Calculated properties

ordered W0.5Mo0.5Se2 [P-6m2, hexagonal], -1.5% biaxial strain in the (0001) plane by PBE+D3(BJ) => lattice constant a 3.227 Å, lattice constant c 12.82 Å, density 8.555 g/cm³, mean distance to the nearest neighbour 2.521 Å, shortest distance from W to its first shell of neighbours 2.525 Å, longest distance from W to its first shell of neighbours 2.525 Å
NbNBr [Pmn2_1, orthorhombic], +1.5% uniaxial strain along [100] by r2SCAN+D3(BJ) => lattice constant a 3.289 Å, lattice constant b 7.931 Å, lattice constant c 4.932 Å, density 4.822 g/cm³, mean distance to the nearest neighbour 2.131 Å, shortest distance from N to its first shell of neighbours 1.864 Å